{"compound": "reduced-density amorphous InGaZnO4 (ρ = 5.53 g cm⁻³)", "system": "H atom (of a hydroxyl; nearest O at 0.974 and 2.03 Å; its O has Ga at 1.93 Å (which has 4 O), In at 2.22 Å (5 O)) at interstitial H (charge -1; as a hydroxyl; nearest metals In at 2.6 Å, Ga at 2.6 Å, Ga at 3.1 Å, In at 3.3 Å and Ga at 3.4 Å)", "method": "HSE06 on r2SCAN geometries", "remark": "such values missed their lab check, which had only other elements; a learned potential made the glass; metals trap two of the electrons, and in HSE06 such forms are almost never as stable as charge +1", "nuclear quadrupole coupling constant C_Q of ²H [MHz]": 0.273, "EFG asymmetry parameter η": 0.08}